Crystal & Symmetry & Case & Method & Remark & Result \\
\hline
single Ta-for-Cu substitution 1.0 Å under the terminating Al plane of θ-CuAl$_{2}$(001) & - & - & rev-vdW-DF2 & this method missed its lab check on pure metals; reference state: a whole plane shifted sideways, so it may depend on the slab's size & segregation energy (from the like site 3.5 Å deep, negative if this site is favored) -0.74 eV \\
GaN (gallium nitride) & F$\bar{4}$3m, No. 216 & P_N at the (111) intrinsic stacking fault, charge state 0 & HSE06 on r2SCAN geometries & not checked against measurements & segregation energy (on the site nearest the fault plane, negative if bound) 0.103 eV; segregation energy (on the lowest site near the fault, negative if bound) -0.008 eV \\
Ge & Fd-3m & Ga on Ge's site at the extrinsic stacking fault on (111), charge 0, with its carrier, as in a heavily doped crystal & r2SCAN (VASP) & not checked against measurements & segregation energy (on the site nearest the fault plane, negative if bound) -0.012 eV; segregation energy (on the lowest site near the fault, negative if bound) -0.014 eV \\
one Br atom replacing one Si atom 2.7 Å under the Si-terminated (011) face of IrSi & - & axes chosen so that b < a < c & RPBE on rescaled rev-vdW-DF2 geometries & the same calculation in rev-vdW-DF2 missed its lab check on pure metals; a whole plane shifted sideways, so it may depend on the slab's size; reference state: a whole plane shifted sideways, so it may depend on the slab's size & segregation energy (from the like site 4.5 Å deep, negative if this site is favored) 0.62 eV \\